At the r2SCAN level, ZrNiSi4 (P2/c) (remark: doubtful: it includes the strain energy of another functional's geometry) shows an energy of formation of -0.26 eV per atom. At the SevenNet-l3i5+D3(BJ) (machine-learned potential) level, Al2Ga6TeSe7 (P3m1) shows an energy of formation of -0.54 eV per atom. At the SevenNet-l3i5 (machine-learned potential) level, Hf2CN (Pm) shows an energy of formation of -1.46 eV per atom. According to PBEsol, MgZn2Se3 (P3m1) has an energy of formation of -0.83 eV per atom. According to r2SCAN, Al2Ga4N5P (P3m1) has an energy of formation of -0.69 eV per atom. According to PET-MAD-S 1.6+D3(BJ) (machine-learned potential), ordered Ga0.5Al0.5As (Cm) (ordered, space group P1) has an energy of formation of -0.52 eV per atom. According to PBEsol, TaBGe2 (R3m) has an energy of formation of 0.13 eV per atom. At the TPSS level, Pt5Pd4Fe2Mn (Pmm2) (remark: doubtful: it includes the strain energy of another functional's geometry) shows an energy of formation of -0.21 eV per atom. At the MACE-MPA-0 (machine-learned potential) level, TaW3Si5 (Cm) shows an energy of formation of -0.24 eV per atom. At the PET-MAD-S 1.6+D3(BJ) (machine-learned potential) level, InScY2N4 (I-4m2) shows an energy of formation of -1.58 eV per atom. At the r2SCAN level, AlGaZnO4 (R3m) (remark: doubtful: it includes the strain energy of another functional's geometry) shows an energy of formation of -2.30 eV per atom. At the PBEsol level, CeBaNaSbO6 (F-43m) shows an energy of formation of -2.45 eV per atom. According to MACE-MPA-0 (machine-learned potential), Cd3SeTe2 (P-3m1) has an energy of formation of -0.36 eV per atom. At the optB88-vdW level, Mg2Cd2S3Te (P3m1) shows an energy of formation of -1.08 eV per atom. According to MS2, Cr2LaB6 (Immm) (remark: doubtful: it includes the strain energy of another functional's geometry) has an energy of formation of -0.44 eV per atom. At the PBEsol level, ordered Sc0.5In0.5N (Pmm2) shows an energy of formation of -0.93 eV per atom. At the PBE level, TiZrHf2S8 (P2/m) (remark: doubtful: it includes the strain energy of another functional's geometry) shows an energy of formation of -1.56 eV per atom. According to PBE+U, GaMnLi2F7 (Imma) has an energy of formation of -2.97 eV per atom. According to LDA, SnIn3 (Cmmm) has an energy of formation of 0.00 eV per atom. According to r2SCAN, AlGa2InSb4 (Pmm2) has an energy of formation of -0.23 eV per atom. At the PBE level, W2B (Pbcn) shows an energy of formation of -0.12 eV per atom. Measurements on W2B (tetragonal C16 CuAl2-type, I4/mcm) find a formation enthalpy of -65.3 kJ/mol (298 K). According to r²SCAN+rVV10, BiTaAl2O8 (P2) (remark: doubtful: it includes the strain energy of another functional's geometry) has an energy of formation of -2.64 eV per atom. According to PBEsol, Li2AgAl (Fm-3m) has an energy of formation of -0.15 eV per atom. According to r2SCAN, CSi3O8 (C2/m) (remark: doubtful: it includes the strain energy of another functional's geometry) has an energy of formation of -1.94 eV per atom.